| crystal | system | theory | remark | result |
|---|---|---|---|---|
| reaction of the OH⁻ anion with Ge(OH)$_{3}$–SnH$_{3}$ (model compound for GeSn) that cleaves the Ge–Sn linkage in water | 3 further explicit waters, etchant at 1 mol/L, associative path | r2SCAN-D4/SMD//B3LYP-D4 | this method missed its lab check | product-complex free energy at 25 °C, referenced to the free reactants 13.2 kJ mol⁻¹ |
| I-transfer step from adsorbed CH$_{3}$CHI to the Cu(111) surface, CH$_{3}$CHI* → CH$_{3}$CH* + I* | - | rev-vdW-DF2 | - | r(C···I) of the scissile bond in the transition structure 2.49 Å; absolute value of the transition-state imaginary frequency, frozen slab 152 1/cm; total net Bader charge of the adsorbed species in the TS geometry -0.27 e; ZPVE correction to the forward barrier height -0.03 eV |